Calculated properties

With DFT-r2SCAN, we obtain for LiBi [P4/mmm] (remark: doubtful) a c-axis length of 4.231 Å. In the lab, it shows a = 3.361, c = 4.24 Å (α, L1_0). Calculations on Zn substituting for Li (3-fold site) in Li2HfWO6 [R3] (1 in 8) with DFT-PBE yield a substitutional energy of 2.77 eV. With DFT-PBE, we obtain for Al1 Cd1 Si2 Sr1(11-20) [P3m1] (slab thickness = 4.3 Å) an E_surf of 0.71 J/m2. With HSE06@PBE, we obtain for Br1 S1 W1(001) [F-43m] (slab thickness = 10.1 Å) a computed band gap of 1.49 eV. Calculations on a neutral O interstitial defect (O_i) in ordered Hf0.5Ti0.5Se2 [P-3m1] (24-atom supercell, elemental reference states) with DFT-PBEsol (remark: doubtful: it includes the strain energy of another functional's geometry) yield a ΔE_f of -1.94 eV. Calculations on substitutional Hg on the Ga site (Hg_Ga) in Ga2 Mo1 O6 [P42/mnm] (1 of 8 replaced) with DFT-PBE yield a length of lattice vector a of 4.674 Å, a c-axis length of 9.107 Å, a mean distance between the dopant and its 6 nearest neighbours of 2.234 Å and a relative change in volume per atom of 3.218 %. With DFT-PBEsol, we obtain for the (100) surface of FeNiB2 [Pmn21] (9.2 Å film) (remark: doubtful) an E_vac − E_F of 5.18 eV. With PW91, we obtain for dilithium oxide(110) [Fm-3m] (slab thickness = 11.5 Å) a computed lowest direct band-gap energy E_dir of 3.412 eV.